First-principles data

| compound | symmetry | case | measured | theory | remark | result |
|---|---|---|---|---|---|---|
| SrLa3Te4 | Pm-3m, No. 221 | - | - | r2SCAN+rVV10 | - | volume 34.3 Å^3/atom |
| MnCrSe2(111) surface | C2/m, No. 12 | - | - | r2SCAN | - | surface energy per unit area 0.61 J m⁻² |
| Li2BeSiO4 | P21/c, No. 14 | - | - | r2SCAN | - | formation energy per atom -2.81 eV per atom |
| ZrSnO4 | Cmmm, No. 65 | temperature: 300 | - | Boltzmann equation in r2SCAN | - | Tr(κL)/3 (r2SCAN, T = 300 K) 29.4 W/mK; smallest principal value of the lattice thermal conductivity tensor at 300 K from the Boltzmann transport equation with r²SCAN 23.71 W/mK; max-to-min anisotropy ratio of the phonon thermal conductivity at 300 K from r²SCAN BTE calculations 1.66; mean relative phonon linewidth at 300 K (BTE, r2SCAN) 1.28 %; relative coherence contribution to the lattice thermal conductivity at 300 K (BTE, r2SCAN) 1.14 % |
| Cs4PrDy2BiSeS7 | P3m1, No. 156 | - | - | HSE06 | 4f levels left out | calculated direct band gap 2.57 eV |
| SrCa3Sb4S8F4 | P1 | - | - | r2SCAN | - | electronic contribution to the dielectric constant from r2SCAN 7.17 |
| MgAl2WN4 | P63/mmc, No. 194 | - | - | HSE06 | - | formation energy per atom -1.08 eV per atom |
| LiSc4B4O2N | P-3m1, No. 164 | - | - | PBEsol | - | compression modulus 160 GPa |
| NbAl5 | R-3c | - | - | r2SCAN | - | shear modulus μ 90 GPa; Young modulus 215 GPa |
| wurtzite AlAs | - | temperature: 300, bands: hse06, carriers: holes, doping: 19 | - | strained cells' stresses (r2SCAN) | - | P-wave modulus M as provided to AMSET 134 GPa |
| BiSbB3N3 | P3 | - | - | HSE06 with spin-orbit coupling | - | uniaxial spin fraction at the CB edge (HSE06) 50 %; CB-edge spin splitting Δc from HSE06 124 meV; HSE06+SOC band gap 0.62 eV; valence-band-edge spin splitting calculated with HSE06 20 meV; HSE06 linear spin-splitting constant α_CBM 3.01 eV Å; overall single-axis fraction of the CBM spin texture (HSE06) 50 % |
| TlInF6 | R-3, No. 148 | - | - | HSE06 | or more | minimum same-k energy spacing from the lowest conduction band to the next near the conduction band minimum in HSE06 3 eV; minimum vertical separation between the two lowest conduction bands near the CBM (HSE06, up to 5 eV) 5.00 eV |
| HfSnSe4 | P2/c, No. 13 | - | - | r2SCAN+rVV10 | - | compression modulus 31 GPa |
| LaAlTeO6 | P-6c2 | - | - | r2SCAN | - | formation energy per atom -2.59 eV per atom |
| Ni3PtAl4 | P4/mmm | - | - | r2SCAN | - | compression modulus 183 GPa |
| Nd2O3 | P-3m1, No. 164 | - | density 7.24 g/cm³ (hexagonal, 298 K) | r2SCAN | - | theoretical density 7.23 g cm⁻³; energy above the lowest-energy combination of other phases 6 meV/atom |